Calculated properties

Within r2SCAN+rVV10, monoclinic TlCuPaTe₄ (space group P2₁/m) is found to have a Drude plasma frequency of 2.04 eV, a √⟨v_F²⟩ of 5.14 ×10⁵ m/s, a ρ·λ of 64.3 ×10⁻¹⁶ Ω m², a plasma frequency along the direction where it is lowest of 0.12 eV, a max. plasma freq. of 3.53 eV and a resistivity–mean free path product along the best axis of 21.6 ×10⁻¹⁶ Ω m².